Simulation summary

* Rb2PdCl3I (Amm2), (110) surface, 6.2 Å film: HSE06 hybrid DFT calculated band gap 2.81 eV
* V2MoWPd8 (I4/mmm): DFT (PBEsol) calculated band gap 0.00 eV